DFT (r2SCAN) run on NbSe8TaY2 [C2] finished: theoretical density = 6.013 g/cc, mean nearest-neighbour distance = 2.571 Å, lattice parameter along the a axis = 8.180 Å, lattice parameter b = 14.17 Å, length of lattice vector c = 6.425 Å, interaxial angle β in the conventional cell = 126.5 deg
DFT (r2SCAN) run on ordered Mo0.75W0.25Pt [Fmm2] finished: theoretical density = 17.09 g/cc, mean nearest-neighbour distance = 2.735 Å, lattice parameter along the a axis = 5.471 Å, lattice parameter b = 8.966 Å, length of lattice vector c = 9.919 Å, mean interatomic distance between molybdenum and its 12 nearest neighbouring atoms = 2.782 Å
DFT (r2SCAN) run on LuO4Sb [P4/nbm] finished: theoretical density = 8.345 g/cc, mean nearest-neighbour distance = 1.982 Å, lattice parameter along the a axis = 5.341 Å, length of lattice vector c = 5.034 Å, mean interatomic distance between antimony and its 4 nearest neighbouring atoms = 1.915 Å
DFT (PBEsol) run on CoCuMnNi [Pmmm] finished: theoretical density = 8.967 g/cc, mean nearest-neighbour distance = 2.451 Å, mean interatomic distance between cobalt and its 12 nearest neighbouring atoms = 2.493 Å, mean interatomic distance between copper and its 12 nearest neighbouring atoms = 2.493 Å